Computed values

[r2SCAN meta-GGA] Mn16Ge3SbTe8 (C2/m): formation enthalpy = -0.38 eV/atom
[HSE06 hybrid DFT] BeS3 (I-43m): formation enthalpy = -0.45 eV/atom
[r2SCAN meta-GGA] BaGaC3 (P6/mmm): formation enthalpy = -0.30 eV/atom
[r²SCAN+D3] (SF3)(BF4) (P63mc): formation enthalpy = -2.35 eV/atom [experiment: (SF3)(BF4) (phase not stated): formation enthalpy -2025 kJ/mol, or -2.332 eV/atom (298 K)]
[r²SCAN+rVV10] NOF (Pnma): formation enthalpy = -0.51 eV/atom
[r2SCAN meta-GGA] GaAlS2 (C2/c): formation enthalpy = -0.83 eV/atom
[r²SCAN+rVV10] BiSb3O6 (P21): formation enthalpy = -1.43 eV/atom
[r²SCAN+rVV10] Mg3Se4 (P-421m): formation enthalpy = -1.15 eV/atom
[r²SCAN+rVV10] IrIn3 (P42/mnm): formation enthalpy = -0.25 eV/atom
[r2SCAN meta-GGA] Ti4V4Fe15Si9 (R3m): formation enthalpy = -0.42 eV/atom
[r²SCAN+rVV10] ordered In1.25Ga0.75Te5 (I-4): formation enthalpy = -0.30 eV/atom
[r2SCAN meta-GGA] PaUTi (P-6m2): formation enthalpy = -0.02 eV/atom
[HSE06 hybrid DFT] Ge3P4 (Pnma): formation enthalpy = -0.01 eV/atom
[r2SCAN meta-GGA] Zr3TaO3NS4 (C2/m): formation enthalpy = -2.32 eV/atom
[r2SCAN meta-GGA] LiCu2Al (P63/mmc): formation enthalpy = -0.10 eV/atom
[r²SCAN+rVV10] Mn4Sb2S7 (P-1): formation enthalpy = -0.76 eV/atom
[r²SCAN0] Al2WO6 (P6/mcc): formation enthalpy = -2.67 eV/atom
[r2SCAN meta-GGA] dititanium oxide (Ti2O) (Pbcn): formation enthalpy = -1.99 eV/atom
[r2SCAN meta-GGA] chalcopyrite silver indium telluride: formation enthalpy = -0.38 eV/atom [experiment: formation enthalpy -123 kJ/mol]
[rev-vdW-DF2] hexagonal ditungsten trinitride: formation enthalpy = -0.24 eV/atom
[r²SCANh] HgAlAsTe (Pmm2): formation enthalpy = -0.36 eV/atom
[r²SCAN+U] Ba2NdFeO6 (Fm-3m): formation enthalpy = -2.63 eV/atom
[r²SCAN+rVV10] HgGa2Si6Se2 (R-3m): formation enthalpy = -0.22 eV/atom
[r²SCAN+rVV10] K5Na2Ca2Te3 (P-3m1): formation enthalpy = -0.85 eV/atom
[DFT (PBEsol)] MgAl2S4 (Imma): formation enthalpy = -1.19 eV/atom
[r²SCAN+U] popovite (Cu5O2(AsO4)2): formation enthalpy = -1.08 eV/atom
[r2SCAN meta-GGA] PtSnO4 (I41md): formation enthalpy = -1.23 eV/atom
[r2SCAN meta-GGA] FeIr8 (I4/mmm): formation enthalpy = -0.03 eV/atom
[r2SCAN meta-GGA] Sc4GaO (Cmcm): formation enthalpy = -1.27 eV/atom
[r2SCAN meta-GGA] Mg2AlTi9N12 (P2/m): formation enthalpy = -1.77 eV/atom
[r²SCAN+rVV10] Mg2PdAgGeSb (I212121): formation enthalpy = -0.34 eV/atom
[r2SCAN meta-GGA] YAlH6 (R-3m): formation enthalpy = -0.35 eV/atom